First-principles data

LaAsO4 [I4_1/amd]; PBEsol; ε_∞ (isotropic average) 3.706; n_avg (long-wavelength limit, mean over directions) 1.925; optical birefringence (extraordinary minus ordinary) 0.106
InAl2PAs2 [Imm2], +2.4% biaxial strain in the (010) plane, other dimensions held; PBE (remark: doubtful); ε_∞ (isotropic average) 10.89; n_avg (long-wavelength limit, mean over directions) 3.299
ordered In0.5Al0.5BN2 [P3m1]; PBEsol (remark: doubtful); ε_∞ (isotropic average) 6.419; n_avg (long-wavelength limit, mean over directions) 2.534
In2AlP3 [Imm2]; PBEsol (remark: doubtful); ε_∞ (isotropic average) 10.02